## Ni7CoTa16O48 (C2/m)
r2SCAN+U results
formation enthalpy: -2.80 eV atom⁻¹

## Cs3Mo15Te17 (P63/m)
r2SCAN+rVV10 results
bulk modulus K: 35 GPa

## YMnSn2 (Pbam)
r²SCAN results
formation energy of the most stable exchange antisite pair: 1.46 eV

## In3AsO7 (C2221)
r²SCAN results
density ρ: 7.05 g/cm³
E_hull (compound itself excluded from the hull): 25 meV/atom
E_coh: 4.39 eV atom⁻¹

## Zr2CdC (P63/mmc)
r²SCAN results
shear modulus: 48 GPa
modulus of elasticity: 127 GPa

## Nb4CoSi (P4/mcc), (211) surface, no spin
GGA-PBEsol results
surface energy per unit area: 2.63 J/m²

## UPt3 (Pm-3m), Vac_U^×, U-rich
r²SCAN results
E_f: 3.33 eV

## (1 1 0) La3AlO6 surface (Cmc21)
r²SCAN results
molecular adsorption energy of H2O with the functional used: -1.19 eV